Simulation summary

- In<sub>4</sub>Bi<sub>3</sub>Sb (indium bismuth antimonide) in I4mm, tetragonal: DFT (LDA) (remark: doubtful: it includes the strain energy of another functional's geometry) ΔH<sub>mix</sub> relative to InBi (P4/nmm) and InSb (P4/nmm) 1.770 meV/atom